First-principles data

DD-r2SCAN predicts that a substitutional Pd impurity at the Ga site (Pd_Ga) in zinc-blende gallium phosphide (total magnetic moment 2 μB for q = -1 and 1 μB for q = -2) (remark: the spin is unsure; from an extrapolated curve; such barriers missed their lab check, and real ones can be far lower) has a classical electron trapping barrier from configuration-coordinate potential energy curves, defect charge -1 before capture of 0.79 eV and a classical barrier to hole trapping by the defect in charge state -2, from configuration-coordinate curves of 2.44 eV.

PBEsol on r2SCAN geometries predicts that the recoil ejection of O from the surface of bare anatase TiO2(101) (kick along the outward normal to the O atom, which has 2 O-Ti bonds to the surface and is outermost, 1.16 nm² cell at 0 K) (remark: not checked against measurements) has a frozen-geometry removal energy E_rem of neutral O of 8.99 eV.

RPBE predicts that Pd/Zr(0001) (single adatom) (remark: the same calculation in r2SCAN+rVV10 missed its lab check on metal adatoms; the program warned about an electronic state; the slab's magnetism may be an artefact) has an E_ads (vs. isolated atom, negative = bound) of -4.345 eV.

harmonic transition-state theory on RPBE//rev-vdW-DF2 gives the surface reaction SiCl4* → SiCl3* + Cl* on CoSi (100), Co/Si-terminated, carrying 1.9 Cp per nm² beforehand (1.56 nm² surface supercell) (remark: any barrier to entering the layer is left out; DFT didn't follow the whole path; may be too fast, as any rise to the separated fragments isn't counted) a log10 of the probability of reaction per impinging gas molecule at 300 °C, provided the layer does not block it of -12.5.

LAK with a full core hole on r2SCAN geometries predicts that a hydroxyl's O at interstitial H (charge +1) in a-GaZnO (Ga:Zn = 1:2) (remark: such values missed their lab check; a learned potential made the glass; most sites include a lasting rearrangement of the glass) has an O K-edge absorption onset shift relative to the same atom without the defect, maximum over 27 sites of 2.67 eV, a spread (1 s.d.) of the X-ray absorption onset shift at the oxygen K edge among 27 sites of 0.35 eV, an O K-edge onset shift relative to the same atom without the defect, averaged over the 7 sites bonded to 1 Ga and 1 Zn of 1.73 eV, an O K-edge onset shift relative to the same atom without the defect, averaged over the 6 sites bonded to 1 Ga and 2 Zn of 1.75 eV, a site-matched ΔE0 of the O K edge onset relative to the pristine host, averaged over 3 sites bonded to 2 Zn of 1.72 eV and a site-matched ΔE0 of the O K edge onset relative to the pristine host, averaged over 9 sites bonded to 3 Zn of 1.97 eV.

DD-r2SCAN gives a substitutional Ti impurity at the Si site adjacent to a substitutional Be impurity at the Si site (Ti_Si–Be_Si) in 4H-silicon carbide (minimum-energy configuration at every charge state) (remark: the spin is unsure; not checked against measurements) an Ω_rel at q = 0 of 4.4 Å3, a strain derivative of the formation energy in charge state 0 under tensile biaxial strain in the (001) plane of -163 meV/%, a lowest slope of formation energy vs. tensile strain among defect orientations, uniaxial stress along [100], charge 0 of -73 meV/% and a strain sensitivity of the defect formation energy under [100] uniaxial tensile stress, signed maximum over orientations (q = 0) of -49 meV/%.

DD-PBE0 on HSE06 geometries predicts that a substitutional vanadium impurity at the La site in A-lanthanum oxide (charge 0, spin 1, about C3v symmetry, nucleus: La with 7 O at 2.34 to 2.73 Å, 3.39 Å from the atom with the most spin, mean of 3 alike) (remark: hardly checked against measurements for such a metal; the isotropic part lacks core polarization) has an isotropic HFCC for lanthanum-139 of 12.5 MHz and a b(¹³⁹La) (A∥ = a_iso + 2b) of 0.45 MHz.

DFT (r2SCAN) predicts that a Zn atom (bonded to 4 O; 3.72 Å from the defect) at an O vacancy (charge 0; the missing O was bonded to 1 In and 3 Zn; nearest metals Zn at 1.3 Å, Zn at 1.5 Å, Zn at 2.1 Å, In at 2.6 Å and In at 3.4 Å) in a-InZnO (In:Zn = 1:5) (remark: such values missed their lab check; a learned potential made the glass; includes a lasting rearrangement of the glass) has a ⁶⁷Zn quadrupole coupling C_Q (eQV_zz/h) of 20.0 MHz and an electric-field-gradient (EFG) asymmetry η of 0.53.